Crystal & Space group & Method & Bulk modulus K [GPa] \\
\hline
Cu3SbTe4 & Pm-3m & DFT (PBEsol) & 72 \\
intermetallic NbMnCo$_3$Cu$_3$ & P-4m2 & SevenNet-l3i5 (machine-learned potential) & 124 \\
intermetallic LaAgLi & P-6m2 & vdW-DF & 37 \\
Zn$_5$S$_2$SeTe$_2$ & C222 & MACE-MPA-0 (machine-learned potential) & 52 \\